Computed values

V2O5 [Cmcm, No. 63], O vacancy by DD-RSH-CAM (remark: further charges may be stable; From another starting structure this defect rearranged the whole cell, so a lower form exists, its energies are upper limits, and its levels may be wrong) → charge-state transition level (2+/1+) referenced to the VBM 3.09 eV, charge-state transition level (2+/1+) under the CBM 2.28 eV, charge-state transition level (1+/0) referenced to the VBM 5.06 eV, charge-state transition level (1+/0) under the CBM 0.30 eV
cubic Sc2O3 [Ia-3, No. 206], Mg incorporated on the Sc sublattice next to N incorporated on the O sublattice by DFT (r2SCAN) (remark: Mg_Sc–N_O(+4) can rearrange into a lower defect; the host may rearrange around Mg_Sc–N_O(+4)) → charge-state transition level (4+/3+) referenced to the VBM -0.15 eV
Be2PN3 [Cmc21, No. 36] by r2SCAN with HSE06 band edges → p-type pinning energy E_pin(p) − E_VBM 0.96 eV, n-type Fermi-level limit below the conduction band edge 1.60 eV
TlSbP2Se6 [P21, No. 4], self-trapped electron polaron by r2SCAN+rVV10 → E_trap 0.22 eV, energy level below the conduction band minimum 0.89 eV, distortion energy E_dist 0.67 eV